Computed values

Within r2SCAN, CaAu$_2$Zn$_3$ (P6/mmm) is found to have an average Bader charge of Ca of 1.44 e, an average Bader charge of Au of -0.93 e and an average Bader charge of Zn of 0.14 e.
Within r2SCAN, LaNi$_9$Ge$_2$ (I4$_1$/amd) is found to have an average Bader charge of La of 1.56 e, an average Bader charge of Ni of -0.19 e and an average Bader charge of Ge of 0.07 e.
La$_5$In$_2$Ge (Pbam) was studied in r2SCAN, where its average Bader charge of La equals 1.04 e, its average Bader charge of In equals -1.65 e and its average Bader charge of Ge equals -1.92 e.
NaNpVCl$_6$ (P$\bar{3}$1c) was studied in r2SCAN+U, where its average Bader charge of Na equals 0.90 e, its average Bader charge of Np equals 2.11 e, its average Bader charge of V equals 1.46 e and its average Bader charge of Cl equals -0.74 e.